Computed values

Crystal; Symmetry; Method; Remark; K_0 [GPa]
IrMgRuSn; F-43m, No. 216; MACE-MPA-0 (machine-learned potential); -; 171
GaNi6Zr; P4/mmm, No. 123; MACE-MPA-0 (machine-learned potential); -; 177
FeNaP; P4/nmm, No. 129; MACE-MPA-0 (machine-learned potential); -; 43
Cr6GaP; Pm-3, No. 200; DFT-PBEsol; -; 260
Cl2Fe2O4Sr3; I4/mmm, No. 139; PET-OMat-S (machine-learned potential); -; 62
LaAlS3; R-3c; DFT-PBEsol; doubtful: the cell is unstable against strain in DFT; 88
PbSn2ZnSe4; P2/m; PET-OMat-S (machine-learned potential); -; 50
Al3Zr2; Cmcm, No. 63; PET-MAD-S 1.6 (machine-learned potential); -; 105
chalcopyrite cadmium tin arsenide; -; DFT-r2SCAN; -; 55
Bi5InSr2; I4/mmm, No. 139; PET-OMat-S (machine-learned potential); -; 39
AlMnNb; P63/mmc, No. 194; MACE-MPA-0 (machine-learned potential); -; 131
Cl6SnZn; P312, No. 149; MACE-MPA-0 (machine-learned potential); -; 30
Ir2Sc3Zn; P4/mmm, No. 123; DFT-PBEsol; -; 132
Au7Ni2; P-31m, No. 162; DFT-PBEsol; -; 181
Co4NbPt; F-43m, No. 216; DFT-r2SCAN; doubtful; 224
MoNi2Ti4W; P4/mmm, No. 123; DFT-PBEsol; -; 180
Y3SiN; Cmcm; PET-OMat-S (machine-learned potential); -; 81
B2C8CdN8; P-3m1, No. 164; r2SCAN+D3(BJ); -; 19
C7H7IO4; P-1, No. 2; rVV10; -; 14
In2Ti3Zn; P4/mmm, No. 123; SG4; -; 113
Ir2V3; P4/mmm, No. 123; PET-OMat-S (machine-learned potential); -; 246
MoNi4; I4/m, No. 87; SevenNet-0 (machine-learned potential); -; 216
Fe4Hf3V; P4/mmm, No. 123; SevenNet-l3i5 (machine-learned potential); -; 197
BeCu2SnSe4; Ama2; PET-OMat-S (machine-learned potential); -; 55
HgCu5; Amm2; PET-MAD-S 1.6 (machine-learned potential); -; 114
ScVCu4Ga2; P4/mmm; MACE-MPA-0 (machine-learned potential); not the ground state; 104
BaNb5O8; P4/m, No. 83; DFT-PBEsol; -; 187
IrTi2; I4/mcm, No. 140; PET-OMAD-S (machine-learned potential); -; 142
AsBiTi2; R-3m, No. 166; DFT-r2SCAN; -; 99
NZn; F-43m, No. 216; SevenNet-0 (machine-learned potential); -; 130
Ti3WCo2Ge3; Amm2; SevenNet-l3i5 (machine-learned potential); -; 173
CoLi2MgN2; R3m, No. 160; DFT-PBEsol; not the ground state; 113